DFT results

low-cristobalite SiO2(101) (single-silanol coverage: 4.9 nm⁻²), band of the Hf-O stretch of O bonded to Hf and Si (mixed with the Si-O stretch of O bonded to Hf and Si; one mode per cell) at the reacting site after the step Hf-O-H* + SiMe3(NMe2) → Hf-O-SiMe3* + HNMe2 (earlier: HfCl4 binds at O-H and loses Cl as HCl, then H2O replaces the grafted group's Cl with OH, releasing HCl (three times)), 1.6 nm² cell
functional: rev-vdW-DF2
remark: such values missed their lab check in r2SCAN+rVV10; another conformer than in r2SCAN+rVV10; the product may have lower forms
harmonic wavenumber: 465 cm-1

Si(001)-2×1 with adsorbed H on all spectator sites, band of the Si-O stretch of OH bonded to Si (mixed with the bend of OH bonded to Si; motion of the slab's own bonds; the lower in wavenumber of 2 such; one mode per cell) at the reacting site after the step H2O(g) → OH* + H* (at the two atoms of one dimer (bare Si and bare Ge)), 2.4 nm² cell
functional: PBEsol
remark: the product may have lower forms
harmonic wavenumber: 768 cm-1

4H-SiC, antisite silicon on the carbon sublattice neighboring titanium on the silicon site, 4H polytype, charge +3, Cs symmetry, local vibrational mode: the 4th highest of 6, mostly of atoms other than the defect's Si, in a phonon gap
functional: r2SCAN
remark: its lab check passed, but had no case like this; the ground state's spin is unsure
harmonic wavenumber: 681 cm-1

pristine Ru(0001) slab, band of the bend of SiH bonded to three Ru (the lower in wavenumber of 2 such; one mode per cell) at the reacting site after the step SiH3(NiPr2) → SiH3* + NiPr2*, 1.0 nm² cell
functional: rev-vdW-DF2
remark: such values missed their lab check in r2SCAN+rVV10; the product may have lower forms
harmonic wavenumber: 534 cm-1

hexagonal La2O3, silicon on the lanthanum site neighboring yttrium on the lanthanum site, charge +1, C1 but nearly Cs symmetry, local vibrational mode: the highest of 4, mainly a stretch of O-Si
functional: RPBE at r2SCAN's lattice
remark: its lab check passed, but had no case like this
harmonic wavenumber: 848 cm-1

hydroxylated anatase TiO2(001), with 4.7 terminal OH per nm², band of the O-H stretch of weakly hydrogen-bonded OH bonded to Ti (2 modes per cell), 1.3 nm² cell
functional: r2SCAN+rVV10
remark: such values missed their lab check in r2SCAN+rVV10; the real surface's full reconstruction is left out
harmonic wavenumber (intensity-weighted mean): 3582 cm-1
harmonic wavenumber with D in place of H: 2607 cm-1

(OH + H)/Ge(100)-(2×1) with one pair on every dimer and all pairs oriented alike along the row, band of the C-C stretch of CH3 bonded to C (mixed with the rock of CH3 bonded to C; the 3rd highest in wavenumber of 3 such; one mode per cell) at the reacting site after the step O-H* + Hf(NEtMe)4 → O-Hf(NEtMe)3* + HNEtMe, 1.3 nm² cell
functional: PBEsol
remark: the product may have lower forms
harmonic wavenumber: 883 cm-1

ferroelectric orthorhombic HfO2, carbon on the oxygen site neighboring magnesium on the hafnium site, charge +2, at a 3-fold site of O, C1 symmetry, local vibrational mode: the 2nd highest of 3, mainly a stretch of O-C
functional: HSE06 at r2SCAN's lattice
remark: its lab check passed, but had no case like this
harmonic wavenumber: 1255 cm-1

a-InGaZnO4 with 6.9 surface OH sites per nm², band of the Si-H stretch of SiH2 bonded to two O (the higher in wavenumber of 2 such; one mode per cell) at the reacting site after the step O-H* + O-SiH2(NEt2)* → (O)2SiH2* + HNEt2 (earlier: SiH2(NEt2)2 binds at O-H and loses NEt2 as HNEt2), 1.2 nm² cell
functional: PBEsol
remark: such values missed their lab check in r2SCAN+rVV10; one small patch, and a learned potential made the glass; the product may have lower forms
harmonic wavenumber: 2142 cm-1

zinc-blende ZnS [F-43m], P on S's site, charge +3, C1 symmetry, local vibrational mode: the 2nd highest of 4 found about its light atoms, mainly a stretch of S-P
functional: r2SCAN
remark: the defect has a further local mode, which wasn't calculated; the cell may be too small
harmonic wavenumber: 419 cm-1
harmonic wavenumber (64-site cell, one k-point): 412 cm-1
harmonic wavenumber (³⁴S in place of ³²S at an S 2.19 Å from the defect's P): 414 cm-1

amorphous Si3N4 with 4.3 NH2/nm² and 4.3 NH/nm², band of the symmetric N-H stretch of weakly hydrogen-bonded NH2 bonded to Hf and Si (mixed with the symmetric N-H stretch of weakly hydrogen-bonded NH2 bonded to Si; one mode per cell) at the reacting site after the step N-H* + HfCl4 → N-HfCl3* + HCl, 1.2 nm² cell
functional: PBEsol
remark: such values missed their lab check in r2SCAN+rVV10; one small patch, and a learned potential made the glass; the product may have lower forms
harmonic wavenumber: 3358 cm-1

zinc-blende SiGe [F-43m], C on Si's site next to a vacancy of Si, an ordered alloy, charge +1, Cs symmetry, local vibrational mode: the 3rd highest of 3
functional: r2SCAN
remark: the cell may be too small; may depend on the cell's size and k-points
harmonic wavenumber: 485 cm-1
harmonic wavenumber (¹³C in place of ¹²C at the defect's C): 468 cm-1

AlN(10-10), with one NH2 on each top Al and one H on each top N, band of the rock of CH3 bonded to C (mixed with the rock of CH2 bonded to C and N; the lower in wavenumber of 2 such; 2 modes per cell) at the reacting site after the step N-H* + Hf(NEtMe)4 → N-Hf(NEtMe)3* + HNEtMe, 0.9 nm² cell
functional: rev-vdW-DF2
remark: the product may have lower forms
harmonic wavenumber (intensity-weighted mean): 767 cm-1

GaN, lithium on the gallium site neighboring magnesium on the gallium site, charge -1, C1 but nearly Cs symmetry, local vibrational mode: the 4th highest of 5, in a phonon gap
functional: r2SCAN
remark: its lab check passed, but had no case like this; a nearby empty level may soften the modes too much
harmonic wavenumber: 393 cm-1
harmonic wavenumber (⁶Li in place of ⁷Li at the defect's Li): 403 cm-1

hydroxylated α-Al2O3(0001), with 15.3 bridging OH per nm², band of the wag of CH2 bonded to two C (mixed with the bend of CH bonded to two C and Ru; C-C stretch of CH bonded to two C and Ru; one mode per cell) at the reacting site after the step O-H* + Ru(EtCp)2 → O-Ru(EtCp)* + EtCpH, 1.4 nm² cell
functional: r2SCAN+rVV10
remark: such values missed their lab check in r2SCAN+rVV10; the product may have lower forms
harmonic wavenumber: 1329 cm-1